When IrCa4O6 [R-3c] is calculated with DFT-r2SCAN, the shear modulus is 47 GPa and the Young's modulus is 125 GPa.

We ran r2SCAN+rVV10 on Sn2ZnLa3 [Cmcm] and found that its shear modulus is 33 GPa and its Young's modulus is 82 GPa.

We ran DFT-r2SCAN on AlCr3Ta2 [R-3m] and found that its shear modulus is 104 GPa and its Young's modulus is 270 GPa.

When Ir5La2B4 [Fmmm] is calculated with DFT-r2SCAN, the shear modulus is 120 GPa and the Young's modulus is 304 GPa.

When V2MnO5 [Cmcm] is calculated with DFT-r2SCAN, the shear modulus is 31 GPa and the Young's modulus is 86 GPa.

When Zr5Cd3 [P4/mmm] is calculated with DFT-r2SCAN, the shear modulus is 37 GPa and the Young's modulus is 97 GPa.

We ran r2SCAN+U+rVV10 on MoCoTeO6 [P2_12_12] and found that its shear modulus is 36 GPa and its Young's modulus is 92 GPa.

When Y5Ti3N8 [R-3m] is calculated with DFT-r2SCAN, the shear modulus is 147 GPa and the Young's modulus is 355 GPa.

When Te4O9 [R-3] is calculated with r2SCAN+rVV10, the shear modulus is 30 GPa and the Young's modulus is 76 GPa.

When Zr6ON [P-31c] is calculated with DFT-r2SCAN, the shear modulus is 79 GPa and the Young's modulus is 200 GPa.

When Al5Ni2La [Immm] is calculated with DFT-r2SCAN, the shear modulus is 67 GPa and the Young's modulus is 165 GPa.

In the lab, Ge2Se3 (amorphous) shows a shear modulus of 8.86 GPa (glass, listed for glass transition range). When Ge2Se3 [Pnma] is calculated with r2SCAN+rVV10, the shear modulus is 14 GPa and the Young's modulus is 37 GPa.

When AlInMnS4 [R3m] is calculated with r2SCAN+rVV10, the shear modulus is 19 GPa and the Young's modulus is 49 GPa.

When double perovskite RuLuSr2O6 is calculated with DFT-r2SCAN, the shear modulus is 79 GPa and the Young's modulus is 202 GPa.

We ran r2SCAN+rVV10 on Be3ZnKF9 [P-6c2] and found that its shear modulus is 23 GPa and its Young's modulus is 61 GPa.

When Al4CdAs4S [R3m] is calculated with DFT-r2SCAN, the shear modulus is 38 GPa and the Young's modulus is 97 GPa.

We ran r2SCAN+U on K2Mg3Ge5O14 [P-1] (no spin) and found that its shear modulus is 50.4 GPa and its Young's modulus is 127 GPa.

When Ni2MgTb2 [P4/mbm] is calculated with r2SCAN+rVV10, the shear modulus is 29 GPa and the Young's modulus is 76 GPa.

When Au4Pd15Mn [P4/mmm] is calculated with DFT-r2SCAN, the shear modulus is 51 GPa and the Young's modulus is 139 GPa.

We ran r2SCAN+U on CuGdKO3 [Immm] and found that its shear modulus is 31 GPa and its Young's modulus is 84 GPa.

When CaCu5-type Fe5Gd is calculated with DFT-r2SCAN, the shear modulus is 63 GPa and the Young's modulus is 160 GPa.

We ran r2SCAN+rVV10 on Cd2Ba5Sb4O2 [C2/m] and found that its shear modulus is 25 GPa and its Young's modulus is 63 GPa.

When Mo4GdNa5O16 [I4_1/a] is calculated with r2SCAN+U, the shear modulus is 23 GPa and the Young's modulus is 61 GPa.

When MnWVB4 [Imm2] is calculated with DFT-r2SCAN, the shear modulus is 214 GPa and the Young's modulus is 511 GPa.